DFT results

1. FeNi4PdSb [P4/mmm]: MACE-MPA-0 (machine-learned potential) arithmetic mean of the Voigt and Reuss shear moduli 60.72 GPa, Young's modulus (Voigt–Reuss–Hill average) 159.9 GPa, C11 196.8 GPa, C12 105.0 GPa, C13 126.4 GPa, C33 204.8 GPa
2. Rb2GeCl4 [C2/m]: PET-OMat-S (machine-learned potential) arithmetic mean of the Voigt and Reuss shear moduli 8.70 GPa, Young's modulus (Voigt–Reuss–Hill average) 22.13 GPa, Poisson's ratio from the Hill-averaged bulk and shear moduli 0.273, longitudinal wave speed c_L in a polycrystal 3.069 km/s, shear sound speed (polycrystalline) 1.716 km/s, Debye characteristic temperature from elastic data 181.1 K
3. Ti₂Mn₂Rh₂AlGe [P-4m2, No. 115]: PET-OMat-S (machine-learned potential) arithmetic mean of the Voigt and Reuss shear moduli 98.93 GPa, Young's modulus (Voigt–Reuss–Hill average) 253.3 GPa, C11 323.0 GPa, C12 129.7 GPa, C13 123.2 GPa, C33 330.2 GPa
4. IrPt₄Ag₃ [P3m1, No. 156]: PET-OMat-S (machine-learned potential) arithmetic mean of the Voigt and Reuss shear moduli 44.40 GPa, Young's modulus (Voigt–Reuss–Hill average) 122.7 GPa, C11 266.3 GPa, C12 152.9 GPa, C13 118.5 GPa, C33 244.7 GPa
5. K₂NbVS₄ [P-6m2, No. 187]: DFT (r2SCAN) arithmetic mean of the Voigt and Reuss shear moduli 49.81 GPa, Young's modulus (Voigt–Reuss–Hill average) 122.6 GPa, C11 141.7 GPa, C12 49.65 GPa, C13 31.85 GPa
6. MnCo₅Ga₆ [Cmmm, No. 65]: PET-OMat-S (machine-learned potential) arithmetic mean of the Voigt and Reuss shear moduli 45.29 GPa, Young's modulus (Voigt–Reuss–Hill average) 122.6 GPa, Poisson's ratio from the Hill-averaged bulk and shear moduli 0.353, longitudinal wave speed c_L in a polycrystal 4.772 km/s, shear sound speed (polycrystalline) 2.275 km/s, Debye characteristic temperature from elastic data 331.4 K
7. CsNiS₂ [Immm, No. 71]: PET-OMat-S (machine-learned potential) arithmetic mean of the Voigt and Reuss shear moduli 4.51 GPa, Young's modulus (Voigt–Reuss–Hill average) 12.39 GPa, Poisson's ratio from the Hill-averaged bulk and shear moduli 0.373, longitudinal wave speed c_L in a polycrystal 2.440 km/s, shear sound speed (polycrystalline) 1.097 km/s, Debye characteristic temperature from elastic data 120.9 K
8. Ce₂Ni₄InSi₃ [P-4m2, No. 115]: SevenNet-l3i5 (machine-learned potential) arithmetic mean of the Voigt and Reuss shear moduli 35.09 GPa, Young's modulus (Voigt–Reuss–Hill average) 96.43 GPa, C11 182.5 GPa, C12 100.6 GPa, C13 106.8 GPa, C33 156.5 GPa
9. La₃Hg₃Bi₄ [I-43d, No. 220]: MACE-MPA-0 (machine-learned potential) arithmetic mean of the Voigt and Reuss shear moduli 13.55 GPa, Young's modulus (Voigt–Reuss–Hill average) 37.20 GPa, C11 63.01 GPa, C12 41.77 GPa, C44 15.94 GPa, Poisson's ratio from the Hill-averaged bulk and shear moduli 0.373
10. URuAl₅ [P4/mmm, No. 123]: MACE-MPA-0 (machine-learned potential) (remark: not the ground state) arithmetic mean of the Voigt and Reuss shear moduli 75.50 GPa, Young's modulus (Voigt–Reuss–Hill average) 183.3 GPa, C11 194.4 GPa, C12 41.67 GPa, C13 71.20 GPa, C33 208.9 GPa
11. Nb₃Co₂PtSi₃ [P3m1, No. 156]: SevenNet-l3i5 (machine-learned potential) arithmetic mean of the Voigt and Reuss shear moduli 33.49 GPa, Young's modulus (Voigt–Reuss–Hill average) 94.05 GPa, C11 200.5 GPa, C12 147.0 GPa, C13 145.0 GPa, C33 200.1 GPa
12. Sc6GeC [P2/m]: MACE-MPA-0 (machine-learned potential) arithmetic mean of the Voigt and Reuss shear moduli 17.89 GPa, Young's modulus (Voigt–Reuss–Hill average) 48.57 GPa, Poisson's ratio from the Hill-averaged bulk and shear moduli 0.358, longitudinal wave speed c_L in a polycrystal 4.915 km/s, shear sound speed (polycrystalline) 2.313 km/s, Debye characteristic temperature from elastic data 276.6 K
13. PtZn [Pmmn, No. 59], on the lattice of PtAg: PET-OMAD-S (machine-learned potential) arithmetic mean of the Voigt and Reuss shear moduli 32.52 GPa, Young's modulus (Voigt–Reuss–Hill average) 88.96 GPa, Poisson's ratio from the Hill-averaged bulk and shear moduli 0.368, longitudinal wave speed c_L in a polycrystal 3.367 km/s, shear sound speed (polycrystalline) 1.540 km/s, Debye characteristic temperature from elastic data 206.0 K
14. LiLa₂AuO₂S₂ [P-4m2, No. 115]: MACE-MPA-0+D3(BJ) (machine-learned potential) arithmetic mean of the Voigt and Reuss shear moduli 39.44 GPa, Young's modulus (Voigt–Reuss–Hill average) 102.2 GPa, C11 164.5 GPa, C12 56.05 GPa, C13 54.28 GPa, C33 109.1 GPa
15. Pd₂Pt₃Ni₂ [I4mm, No. 107]: PET-OMat-S (machine-learned potential) arithmetic mean of the Voigt and Reuss shear moduli 59.26 GPa, Young's modulus (Voigt–Reuss–Hill average) 162.2 GPa, C11 311.7 GPa, C12 140.0 GPa, C13 180.0 GPa, C33 230.4 GPa
16. CdSn₅Te₆ [C2/m, No. 12]: MACE-MPA-0 (machine-learned potential) arithmetic mean of the Voigt and Reuss shear moduli 18.76 GPa, Young's modulus (Voigt–Reuss–Hill average) 48.38 GPa, Poisson's ratio from the Hill-averaged bulk and shear moduli 0.290, longitudinal wave speed c_L in a polycrystal 3.160 km/s, shear sound speed (polycrystalline) 1.719 km/s, Debye characteristic temperature from elastic data 179.7 K